DFT results

1. RuIrPd (P3m1), (11-20) surface plane, 8.1 Å film: DFT-r2SCAN surface energy 2.68 J/m2
2. ordered Zr0.5Ti0.5Si2 (Pmma), (100) surface plane, 7.2 Å film: DFT-r2SCAN surface energy 1.61 J/m2
3. BaCa4Zn (P4/mmm), (110) surface, 5.4 Å film: DFT (LDA) (remark: doubtful: it includes the strain energy of another functional's geometry) surface energy 0.53 J/m2
4. CsSrBr3 (cesium strontium bromide) (R-3), (10-11) surface plane, 13.4 Å film: DFT-r2SCAN surface energy 0.20 J/m2
5. MgLa2SiO6 (I4/m), (100) surface plane, 5.4 Å film: DFT-r2SCAN surface energy 1.19 J/m2
6. TiPd (P4/mmm), (110) surface plane, 15.8 Å film: r2SCAN+rVV10 surface energy 2.30 J/m2
7. NbV2 (P6_3/mmc), (10-10) surface plane, 13.1 Å film: r2SCAN+SOC (remark: doubtful: it includes the strain energy of another functional's geometry) surface energy 2.73 J/m2
8. MnCo5 (P4/mmm), (110) surface plane, 5.2 Å film: HSE03 (remark: doubtful: it includes the strain energy of another functional's geometry) surface energy 1.12 J/m2
9. GdPtP (P-6m2), (11-20) surface plane, 8.2 Å film: DFT-r2SCAN (remark: doubtful: it includes the strain energy of another functional's geometry) surface energy 1.48 J/m2
10. CaC2-type barium peroxide, (100) surface plane, 15.1 Å film: DFT-HSE06 surface energy 1.00 J/m2
11. Zn2SiF8 (C2/m), (100) surface, 8.7 Å film: AM05 (remark: doubtful: it includes the strain energy of another functional's geometry) surface energy 0.55 J/m2
12. ScPo (P63/mmc), (11-20) surface, 6.0 Å film: DFT (LDA) surface energy 0.61 J/m2
13. Hg2Zn2STe3 (Cm), (010) surface, 10.8 Å film: DFT-PBEsol surface energy 0.19 J/m2
14. Sc5AsTe5 (C2/m), (100) surface plane, 6.0 Å film: PET-OMat-S (machine-learned potential) surface energy 0.89 J/m2
15. Fe2PdNi (I4/mmm), (100) surface plane, 5.4 Å film: HSEsol (remark: doubtful: it includes the strain energy of another functional's geometry) surface energy 2.11 J/m2
16. Zr2Ru3PdSi3 (Amm2), (010) surface plane, 16.3 Å film: HSE12s (remark: doubtful: it includes the strain energy of another functional's geometry) surface energy 2.53 J/m2
17. YNi2Zn4 (P4_2/mnm), (001) surface plane, 10.1 Å film: MACE-MPA-0 (machine-learned potential) surface energy 1.27 J/m2
18. NbPt6Ni2 (C2/m), (100) surface plane, 16.5 Å film: DFT-PBEsol surface energy 2.14 J/m2
19. Mo3Cr4 (I4/mmm), (110) surface, 10.5 Å film: DFT (LDA) (remark: doubtful: it includes the strain energy of another functional's geometry) surface energy 3.33 J/m2
20. RhPd2Cu5 (I4/mmm), (100) surface plane, 5.7 Å film: DFT (LDA) (remark: doubtful: it includes the strain energy of another functional's geometry) surface energy 2.31 J/m2
21. ordered Rb0.2Na0.8I (C2/m), (010) surface plane, 6.9 Å film: r2SCAN+D3(BJ)-ATM (remark: doubtful: it includes the strain energy of another functional's geometry) surface energy 0.28 J/m2
22. CuHgSI (Pna2_1), (100) surface plane, 10.6 Å film: DFT (LDA) (remark: doubtful: it includes the strain energy of another functional's geometry) surface energy 0.26 J/m2
23. PdAl3 (Pnma), (100) surface plane, 10.1 Å film: PET-OMAD-S (machine-learned potential) (remark: doubtful: the cells may differ in a second way, such as a distortion that only some of them made, so their differences needn't come from the stated change) surface energy 1.44 J/m2
24. Pt5Ni (Cmmm), (010) surface plane, 5.8 Å film: PBEsol+SOC surface energy 2.09 J/m2
25. Mg2GeSiN4 (Pmn2_1), (110) surface plane, 8.4 Å film: DFT-HSE06 surface energy 1.67 J/m2
26. Pt4CuSn (C2/m), (010) surface, 9.4 Å film: DFT-PBEsol surface energy 2.09 J/m2
27. Mg5Zn (R32), (10-10) surface plane, 4.6 Å film: HISS (remark: doubtful: it includes the strain energy of another functional's geometry) surface energy 0.81 J/m2
28. Zr2FeSi2 (P4/mbm), (100) surface plane, 12.3 Å film: optB88-vdW (remark: doubtful: it includes the strain energy of another functional's geometry) surface energy 2.15 J/m2
29. MgCd2Hg2Se5 (I-4m2), (100) surface, 6.5 Å film: MACE-MPA-0 (machine-learned potential) surface energy 0.25 J/m2
30. Mo2Ru3Ni (P3m1), (11-20) surface plane, 6.8 Å film: PET-OMat-S (machine-learned potential) surface energy 2.60 J/m2
31. BaTiH4 (R-3m), (11-20) surface, 3.4 Å film: DFT-HSE06 (remark: doubtful: it includes the strain energy of another functional's geometry) surface energy 0.20 J/m2
32. Ti4AuZnC2 (P-6m2), (11-20) surface plane, 7.6 Å film: DFT-PBEsol surface energy 2.23 J/m2